formula	symmetry	case	theory	result
(010) WMo2Ge6 surface	Immm, No. 71	t_film = 8.2 Å	r2SCAN+SOC	calculated band gap 0.00 eV
MoPd2Ge3	Pmc2_1, No. 26	neutral Pd-on-Ge antisite (next to 2 Ge, 1 Mo and 5 Pd), 24-atom supercell, elemental reference states	PBEsol	formation enthalpy 1.70 eV